Computed values

| crystal | symmetry | theory | minimum optical phonon frequency ω_min at the Γ point (imaginary modes negative) [cm⁻¹] |
|---|---|---|---|
| In3LiSb2Te2 | P-4m2, No. 115 | PBEsol | 31.65 |